{"formula": "Au₄AgSn", "sg": "C2/m", "case": "(100) surface, film thickness 9.6 Å", "xc": "DFT (PBEsol)", "work function [eV]": 4.86}